Computed values

I-AuBr (space group I41/amd) by r²SCAN shifted to the HSE06 gap + SOC → theoretical onset–gap separation (E_onset − E_gap) 0.09 eV, photon energy hν at the 10 per micron onset of direct absorption 3.31 eV, direct optical absorption coefficient α at λ = 589 nm 0.00 per μm, η_max of an ideal 0.5 μm thick solar cell (direct transitions only) 17.1 %
Heusler Pd2HfAl (space group Fm-3m) by DFT (r2SCAN) → ΔHf -0.83 eV per atom
Mg6RuO8 (space group Fm-3m) by hybrid DFT (HSE06) → theoretical minimum direct band gap 2.08 eV
A15 Mo3Si (space group Pm-3n) by DFT (r2SCAN) → average QTAIM charge of Mo 0.21 e, average QTAIM charge of Si -0.62 e
tetragonal Ni2AuZn3 (space group P4/mmm) by DFT (r2SCAN) → B0 153 GPa
MgHg(SO4)2 (space group C2/m) by DFT (r2SCAN) → electron effective mass along a direction 13° from [101] 0.76 m0, b-axis electron effective mass 0.93 m0, electron effective mass along a direction 21° from [10−1] 1.2 m0
hexagonal LaNb6Sn6 (space group P6/mmm) by DFT (r2SCAN) → Nb quadrupolar coupling constant CQ (absolute value) 78.9 MHz, maximum niobium nuclear quadrupole resonance (NQR) frequency 12.1 MHz
triclinic Mg2FeWO6 (space group P1) by hybrid DFT (HSE06) → theoretical band gap Eg 2.25 eV
monoclinic K2Tl2S3 (space group C2/m) by r²SCAN+rVV10 → density of states effective mass for electrons 1.2 m0, electron effective density of states (Nc) at room temperature 3.1e+19 cm^-3, energy distance from the lowest conduction band to the next 0.96 eV, effective mass (holes) 0.93 m0, DOS effective mass m*_DOS (holes) 2.6 m0, effective density of states in the valence band at room temperature 1.1e+20 cm^-3
monoclinic ClO2F (space group Cc) by r²SCAN+rVV10 shifted to the HSE06 gap → photon energy hν at the 1 per micron onset of direct absorption 5.28 eV, theoretical onset–gap separation (E_onset − E_gap) 0.00 eV, photon energy hν at the 10 per micron onset of direct absorption 5.48 eV, direct optical absorption coefficient α at λ = 589 nm 0.00 per μm, η_max of an ideal 0.5 μm thick solar cell (direct transitions only) 0.0 %
cubic Nb6CoRu (space group Pm-3) by DFT (r2SCAN) → ΔHf -0.12 eV per atom
cubic V2SiO7 (space group Pa-3) by DFT (r2SCAN) → Pugh ratio (K/G) 1.35, compressional wave velocity 6.83 km/s, sound velocity vT (shear mode) 4.17 km/s, vm 4.61 km/s, TD 576 K, glass limit of κ_lat 1.5 W m-1 K-1
monoclinic Ni2MnTe3 (space group P21/m) by r²SCAN+rVV10 → rigidity modulus 16.7 GPa, Young's modulus E 42.6 GPa, Poisson's ratio 0.27, crystal density 6.98 g/cm^3, bulk modulus −V(∂P/∂V) 29.9 GPa, universal elastic anisotropy index 0.79
cubic ScZrZn4 (space group F-43m) by DFT (r2SCAN) → net magnetization 0.33 Bohr magnetons per atom
TlTi2Br6 (space group C2/m) by r²SCAN+U+rVV10 → paramagnetic Curie–Weiss temperature 422 K
orthorhombic CeCrB4 (space group Pbam) by DFT (r2SCAN) → maximum local spin magnetic moment μ_spin within a sphere 1.61 μB, total energy of the lowest non-AM ordering minus that of the lowest AM ordering -10 meV per magnetic atom